Computed values

## Zn2SnO4 (P4122) with W on 12.5% of the Sn sites (1.5×10²¹ cm⁻³), periodic array of neutral dopants, at the undoped r2SCAN lattice, no spin-orbit coupling
LAK on r²SCAN geometries results
remark: not checked against measurements; dopant states pin the Fermi level, so the carrier count is an estimate
average energy of the lowest majority-spin W d-like level in the conduction band referenced to the VBM: 2.57 eV
bottom of the lowest-lying majority-spin tungsten d band in the conduction band above the valence-band edge: 2.41 eV
top of the lowest W d level for majority spin inside the conduction band, VBM-referenced: 2.72 eV
occupation of the lowest conduction-band W d level in the majority spin channel: 96 %
W weight of the lowest majority-spin W d level in the conduction band: 72 %